First-principles data

When the Tm/GaAs(110) interface is calculated with r2SCAN, the interface energy per unit area is -3.34 J/m2.